Simulation summary

According to SevenNet-0 (machine-learned potential), Ti2MgS2Se2 (space group C2/m) has an E_f of -1.30 eV/atom.

According to PET-OMAD-S (machine-learned potential), Sn2TiZrS8 (space group C2/m) has an E_f of -0.89 eV/atom.

At the r2SCAN+rVV10 level, Cu6Pt (space group R-3m) (remark: doubtful: it includes the strain energy of another functional's geometry) shows an E_f of -0.02 eV/atom.

At the PBEsol level, In2CuAg5 (space group Pmm2) shows an E_f of -0.03 eV/atom.